First-principles data

gaseous CrCl (name: chromium monochloride) was studied in ωB97M-V//ωB97X-D3(BJ) (remark: a ground state's spin is unsure), where its Cr 4s component of the MO hosting the attached electron after geometry relaxation of the anion equals 50 %, its Cr 3d component of the MO hosting the attached electron after geometry relaxation of the anion equals 20 %, its Cl 3p component of the MO hosting the attached electron after geometry relaxation of the anion equals 9 %, its fraction of the excess-electron orbital not spanned by the occupied free-atom shells at the anion equilibrium geometry equals 19 % and its root-mean-square radius of the excess electron's orbital at the optimized anion geometry equals 2.3 Å.